DFT results

Compound & Space group & Functional & Remark & Result \\
\hline
CsO4I & F-43m & PBEsol & doubtful & harmonic mean of the directional hole effective masses 2.883 m_0 \\
Ga2AuPt3Mg4 & C2 & r²SCAN+SOC & - & average volume per atom 17.7 Å3/atom \\